With HSE06, we obtain for As on F's site in rutile MgF2 (P42/mnm) (remark: this charge state isn't settled) a nearest-neighbour As–Mg distance, charge state -2 of 2.35 angstrom and an off-center displacement of As (charge state -2) of 1.17 angstrom.